InAuTa6 (P4/mmm, tetragonal) by r²SCAN → formation enthalpy -0.02 eV atom⁻¹
Fm-3m LiBr(100) grown on P6_3mc ZnO(11-20) by r2SCAN+rVV10 with HSE06 band edges → valence band step from ZnO to LiBr -0.0380 eV, conduction band step from ZnO to LiBr 3.57 eV
Aem2 Ta3S2(010)/Fm-3m LiBr(110) stack, coincidence cell 2 by r2SCAN+rVV10 (remark: this method failed a lab check: work of separation) → work of separation 0.230 J/m²
Fm-3m CeO2(111) grown on P-3m1 Nd2O2Se(0001) by r2SCAN+rVV10 with HSE06 band edges (remark: 4f levels left out) → valence band step from Nd2O2Se to CeO2 -1.49 eV, conduction band step from Nd2O2Se to CeO2 -0.990 eV
Td-MoTe2–single-layer α-In2Se3 (tetrahedral In down) interface by r2SCAN+rVV10 → work of separation without relaxation 0.247 J/m², interfacial separation d_int 3.35 angstrom, contact work function 4.71 eV, change in E_vac after adding the 2D layer 1.38 eV
F-43m AgI(110)/Fm-3m Na2Se(110) stack by r2SCAN+rVV10 → work of separation 0.641 J/m², shortest film–substrate distance 2.58 angstrom, interface dipole 1.41 eV
P213 RhSi(100) on P21/c ZrO2(11-1) by r2SCAN+rVV10 (remark: this method failed a lab check: work of separation) → work of separation 1.16 J/m²
ReW9 (R-3m, rhombohedral) by r²SCAN → bulk elastic modulus 327 GPa
Fm-3m Pt(100)/Fm-3m CaSe(100) stack by r2SCAN+rVV10 → shortest film–substrate distance 2.47 angstrom, interface dipole 2.18 eV
Fm-3m Li2S(110)/R3m BaTiO3(11-20) stack by r2SCAN+rVV10 → work of separation 1.21 J/m², shortest film–substrate distance 2.01 angstrom, interface dipole 1.16 eV
W9Nb (P-1, triclinic) by r²SCAN → mean atomic volume 16.1 Å3/atom
Pmc21 AlGaN2(100) [wurtzite (11-20)] on P-3m1 Pr2O3(01-11) by r2SCAN+rVV10 → work of separation 2.27 J/m², shortest film–substrate distance 1.82 angstrom, interface dipole 1.43 eV
GaPt6Er (001) (P4/mmm, tetragonal) by r²SCAN → surface energy 1.81 J/m²
Fm-3m LiF(100)/P2_1/c La2Si2O7(001) stack by r2SCAN+rVV10 → work of separation 0.750 J/m², shortest film–substrate distance 1.81 angstrom, interface dipole -1.10 eV
Hf9CdSn2 (P4/mmm) by r²SCAN → density 12.64 g/cm3, energy relative to the most stable decomposition products 37 meV/atom, cohesion energy 5.58 eV atom⁻¹, Fermi-level density of states 0.74 per eV per atom
Fm-3m Au(110)/P6_3mc BeO(10-10) stack by r2SCAN+rVV10 (remark: this method failed a lab check: work of separation) → work of separation 0.718 J/m²
P4_2/nmc ZrO2(100)/Cmm2 V2MoO8(010) stack by r2SCAN+rVV10 → shortest film–substrate distance 2.00 angstrom, interface dipole -1.27 eV
Tc4N (100) (P2/m, monoclinic) by r²SCAN → work function φ 5.01 eV
Pbam Y4C5(110)/Cmcm CaSO4(010) Schottky contact by r2SCAN+rVV10 with HSE06 band edges (remark: this method failed a lab check: a barrier's change between two metals on one substrate) → Φ_Bn 2.54 eV, Φ_Bp 5.67 eV
TaW4 (C2/m), (013) surface by r²SCAN → work function φ 4.55 eV
P-3m1 CaMg2N2(10-11) grown on P-3m1 MgAl2C2(10-11), coincidence cell 3 by r2SCAN+rVV10 with HSE06 band edges → valence band step from MgAl2C2 to CaMg2N2 -1.31 eV, conduction band step from MgAl2C2 to CaMg2N2 -0.532 eV
P63/mmc Ru(0001) on Fm-3m LiH(100), fit 2 by r2SCAN+rVV10 with HSE06 band edges (remark: this method failed a lab check: a barrier's change between two metals on one substrate) → Φ_Bn -0.0112 eV, Φ_Bp 3.97 eV
P-6m2 TaN(10-11)/P6_3/m Si3N4(10-10) stack by r2SCAN+rVV10 → shortest film–substrate distance 2.35 angstrom, interface dipole 0.145 eV
Ir(001)/fluorite-type ThO2(110) by r2SCAN+rVV10 with HSE06 band edges → Φ_Bn 3.41 eV